{"formula": "Ru (ruthenium)", "sg": "P6_3/mmc, no. 194", "case": "W substituting for Ru at the I2 intrinsic stacking fault on (0001)", "xc": "r2SCAN", "remark": "this method missed its lab check", "change in the fault energy per 1% of sites (estimated for a dilute random solution) [mJ/m²]": -5.2}